[MS0] SnGeHf₂Br₁₂ in C2/m (remark: doubtful: it includes the strain energy of another functional's geometry): heat of formation = -1.20 eV per atom
[r2SCAN] Na3LiC4N4 in Pm: heat of formation = -0.32 eV per atom
[HSE06] In₄Pd₄Mg₅ in I4/m (remark: doubtful: it includes the strain energy of another functional's geometry): heat of formation = -0.56 eV per atom
[BEEF-vdW] IrPdTe₃ in Cmc2₁: heat of formation = -0.25 eV per atom
[LDA] tolovkite (IrSbS) in P2₁3 (remark: doubtful: it includes the strain energy of another functional's geometry): heat of formation = -0.61 eV per atom
[PET-OMat-S (machine-learned potential)] Au₆Rh₂Ti in Immm: heat of formation = -0.14 eV per atom
[r2SCAN] Y₈C₃NSe₄ in R-3m: heat of formation = -1.60 eV per atom
[rVV10] NbWSe4 in Pmma: heat of formation = -0.62 eV per atom
[RPA@r²SCAN] Cd₃MgO₄ in Pmmm (remark: doubtful: it includes the strain energy of another functional's geometry): heat of formation = -1.66 eV per atom
[TM] HgCd₂S₃ in Cmc2₁ (remark: doubtful: it includes the strain energy of another functional's geometry): heat of formation = -0.44 eV per atom
[PET-OMat-S (machine-learned potential)] Al₆Ti₁₂CN₅ in P-31m: heat of formation = -1.13 eV per atom
[r2SCAN] MgScZr in I4mm: heat of formation = -0.05 eV per atom
[HSE06] Al₃In₂Sb₅ in I-4m2: heat of formation = -0.25 eV per atom
[rMS-RPBEl] Sr2Sc4SO7 in C2/m (remark: doubtful: it includes the strain energy of another functional's geometry): heat of formation = -3.01 eV per atom
[r2SCAN] Sn₂SrBa₂Sb₄ in C2/m: heat of formation = -0.79 eV per atom
[r2SCAN] YTi2Co2 in I4/mmm: heat of formation = -0.21 eV per atom
[LDA] Ge₃Si₂C in P3m1 (remark: doubtful: it includes the strain energy of another functional's geometry): heat of formation = 0.41 eV per atom
[PBEsol] CsPS₃ in Immm: heat of formation = -0.74 eV per atom
[HSE06] Sr2InSn in Fm-3m (remark: doubtful: it includes the strain energy of another functional's geometry): heat of formation = -0.52 eV per atom
[HSE06] CuAu₂Ca₂ in Immm (remark: doubtful: it includes the strain energy of another functional's geometry): heat of formation = -0.54 eV per atom
[PBEsol] Al₂BPAs₂ in P3m1: heat of formation = -0.09 eV per atom
[vdW-DF3-opt1] SrZn2In in R3m (remark: doubtful: it includes the strain energy of another functional's geometry): heat of formation = -0.28 eV per atom
[HSE06] OsBaF₆ in R-3 (remark: doubtful: it includes the strain energy of another functional's geometry): heat of formation = -2.72 eV per atom
[rev-vdW-DF2] RhSb₃S₈ in R-3m: heat of formation = -0.35 eV per atom
[BEEF-vdW] YNiZn4 in P-6m2 (remark: doubtful: it includes the strain energy of another functional's geometry): heat of formation = -0.32 eV per atom
[SevenNet-l3i5+D3(BJ) (machine-learned potential)] CsRbPdSe2 in C2/m: heat of formation = -0.90 eV per atom
[HSE06] FeZr₂Si₂ in P4/mbm (remark: doubtful: it includes the strain energy of another functional's geometry): heat of formation = -0.52 eV per atom
[r²SCAN+rVV10] Zr4Ni8AlGaSb2 in C2/m: heat of formation = -0.62 eV per atom
[optB88-vdW] PdTl₂ClBr₃ in Amm2 (remark: doubtful: it includes the strain energy of another functional's geometry): heat of formation = -0.93 eV per atom
[r2SCAN] Mo₅WNb₆ in Immm: heat of formation = -0.12 eV per atom
[r2SCAN] FeOsAl4 in Pmc21: heat of formation = -0.33 eV per atom
[r2SCAN] Zr₃Si₂Ge in C2/c: heat of formation = -0.94 eV per atom